Compound  Symmetry  Case  Theory  Remark  Lattice thermal conductivity κ_L at 300 K including only the force-constant perturbation of the defect [W m⁻¹ K⁻¹]
4H-SiC  P63mc  Al on C's site, 4H polytype, hexagonal (h) C site, charge +1, 2 unpaired electrons, no free-carrier scattering, 1e20 defects/cm³, averaged over directions  PBEsol (partly with r²SCAN force constants) + T-matrix and Boltzmann transport  the same calculation in r2SCAN missed its lab check on dopants that give free carriers; the defect's scattering is probably a little low; leaves out scattering by the defect's spin or reorientation; from a small supercell, whose images affect the defect strongly; sensitive to a small gap between the defect's levels  147